The Ge_Zr–Ti_Zr pair in monoclinic ZrO2 (P21/c) (charge +1, spin 1/2, about C1 symmetry, nucleus: Zr with 7 O at 2.02 to 2.32 Å, 2.23 Å from the atom with the most spin) was studied in PBEsol on HSE06 geometries (remark: a lower, rearranged state exists; the isotropic part lacks core polarization), where its anisotropic component (A∥ − A_iso)/2 of the ⁹¹Zr hyperfine tensor equals -0.76 MHz.